Computed values

Task: estimate the B3LYP-D4/C-PCM result for the first intermediate in the aqueous cleavage of the Si-O bond of SiF3-OAs(OH)2 (a cluster model of arsenic-doped oxide) by HF with H3O⁺ (3 further explicit waters, etchant at 1 mol/L, its parts already together, associative path; at this point: adduct).
Answer: silicon–oxygen separation along the bond to the leaving group 1.650 Å

Task: estimate the B3LYP-D4/C-PCM result for the second transition state in the aqueous cleavage of the Si-O bond of SiH(OSiH3)2-OSiH3 (a cluster model of hydrogen silsesquioxane) by water (helped by H3PO4) (3 further explicit waters, etchant at 1 mol/L, associative path; at this point: Si-O breaks and 2 H transfers).
Answer: silicon–oxygen separation along the bond to the leaving group 1.835 Å and imag. freq. (abs. value) 456 1/cm

Q: What does B3LYP-D4/C-PCM give for the first transition state in the aqueous cleavage of the Si-O bond of Si(CH3)2F-OSiH3 (a cluster model of a low-k organosilicate) by OH⁻ (3 further explicit waters, etchant at 1 mol/L, associative path; at this point: Si-O forms)?
A: The silicon–oxygen separation along the bond to the leaving group is 1.643 Å, the imag. freq. (abs. value) is 34 1/cm, the internuclear distance of the nascent Si–O bond is 2.911 Å and the angle between the forming bond and the leaving-group bond is 77 deg.

Q: What does B3LYP-D4/C-PCM give for the second intermediate in the aqueous cleavage of the Si-O bond of Si-OH at a corner of the cage Si4O6, whose other corners bear H (a cluster model of SiO2) by HF2⁻ (3 further explicit waters, etchant at 1 mol/L, associative path; at this point: adduct)?
A: The silicon–oxygen separation along the bond to the leaving group is 1.797 Å, the Si-F bond length (entering group) is 1.693 Å and the angle of the new bond relative to the bond to the leaving group is 88 deg.

Q: What does B3LYP-D4/C-PCM give for the first transition state in the aqueous cleavage of the Si-O bond of Si(CH3)2(OH)-OH (a cluster model of a low-k organosilicate) by HF (3 further explicit waters, etchant at 1 mol/L, associative path; at this point: Si-F forms and 3 H transfers)?
A: The silicon–oxygen separation along the bond to the leaving group is 1.748 Å, the imag. freq. (abs. value) is 542 1/cm, the internuclear distance of the nascent Si–F bond is 1.989 Å and the angle between the forming bond and the leaving-group bond is 172 deg.

Task: estimate the B3LYP-D4/C-PCM result for the second transition state in the aqueous cleavage of the Si-O bond of Si(OSiH3)F2-OSiH3 (a cluster model of SiO2) by OH⁻ with N(CH3)4⁺ (3 further explicit waters, etchant at 1 mol/L, its parts already together, associative path; at this point: Si-O breaks).
Answer: silicon–oxygen separation along the bond to the leaving group 2.554 Å and imag. freq. (abs. value) 81 1/cm

Task: estimate the B3LYP-D4/C-PCM result for the second transition state for Si–O bond cleavage in Si(OSiH$_3$)$_2$F-OSiH$_3$ (SiO$_2$ cluster model) by H$_2$SO$_4$ in aqueous solution (3 further explicit waters, etchant at 1 mol/L, its parts already together, associative path; at this point: H transfer).
Answer: silicon–oxygen separation along the bond to the leaving group 1.805 Å and imag. freq. (abs. value) 402 1/cm

Q: What does B3LYP-D4/C-PCM give for the first intermediate in the aqueous cleavage of the Si-O bond of SiF3-OSi(OH)3 (a cluster model of SiO2) by water (helped by HF) (3 further explicit waters, etchant at 1 mol/L, associative path; at this point: adduct)?
A: The silicon–oxygen separation along the bond to the leaving group is 1.627 Å.

Task: estimate the ωB97X-D3(BJ) result for SiH$_2$I$_2$ + CH$_3$OH → SiH$_2$IOCH$_3$ + HI (gas-phase protonolysis).
Answer: newly formed Si–O bond distance in product 1 1.63 Å, Mayer bond order of the first product's new silicon–oxygen bond 1.20, q_Si (Hirshfeld, product 1) 0.36 e, H-I bond length in the second product (bond formed by the reaction) 1.61 Å and Mayer bond order of the second product's new hydrogen–iodine bond 0.99

Task: estimate the B3LYP-D4/C-PCM result for the intermediate in the aqueous cleavage of the Si-O bond of Si(OSiH3)2(SiH3)-OSiH3 (a cluster model of silicon's native oxide) by F⁻ (3 further explicit waters, etchant at 1 mol/L, associative path; at this point: adduct).
Answer: silicon–oxygen separation along the bond to the leaving group 1.676 Å, Si-F bond length (entering group) 1.804 Å and angle of the new bond relative to the bond to the leaving group 89 deg

Q: What does B3LYP-D4/C-PCM give for the second transition state in the aqueous cleavage of the Si-O bond of Si(C2H5)(OH)2-OSiH3 (a cluster model of a low-k film or a silane's monolayer) by HF (3 further explicit waters, etchant at 1 mol/L, associative path; at this point: H transfer)?
A: The silicon–oxygen separation along the bond to the leaving group is 1.883 Å and the imag. freq. (abs. value) is 540 1/cm.

Q: What does B3LYP-D4/C-PCM give for the intermediate in the aqueous cleavage of the Si-O bond of Si(CH3)3-OSiH3 (a cluster model of a low-k organosilicate) by OH⁻ with N(CH3)4⁺ (3 further explicit waters, etchant at 1 mol/L, its parts already together, associative path; at this point: adduct)?
A: The silicon–oxygen separation along the bond to the leaving group is 1.934 Å.